Compound & Symmetry & Method & Average volume per atom [Å3/atom] \\
\hline
In$_{2}$Al$_{2}$N$_{3}$Sb & Pmm2 & DFT (LDA) & 17.1 \\
YTiSi & P4/nmm & DFT-HSE06 & 20.4 \\